Computed values

With DFT (PBE), we obtain for Al4PAsSb2 [P3m1, No. 156] an electron effective mass of 0.21 electron masses.
Calculations on Pb2ZrSnO6 [Pmm2] with DFT (PBE) yield an electron effective mass of 0.37 electron masses.
With DFT (PBEsol), we obtain for SnWO5 [Pm, No. 6] ((001) in-plane biaxial strain of -0.8%) (remark: doubtful) an electron effective mass of 0.61 electron masses.
With DFT-LDA, we obtain for Ba2ZrSnO6 [P4/mmm, No. 123] (under uniaxial strain of +1.5% in the [001] direction) an electron effective mass of 0.31 electron masses.
Calculations on Ge3Si3N8 [Pm, No. 6] ((100) in-plane biaxial strain of -1.5%) with DFT (PBE) yield an electron effective mass of 0.39 electron masses.
With RPBE+D3, we obtain for K4Cl3Br [R-3m, No. 166] ((0001) in-plane biaxial strain of +1%) an electron effective mass of 0.44 electron masses.
Calculations on Na2TaNbO6 [R-3] with DFT (PBE) (remark: doubtful) yield an electron effective mass of 0.48 electron masses.
Calculations on a sheet of Sn2Ge2P2IBr with DFT (PBE) yield an electron effective mass of 0.21 electron masses.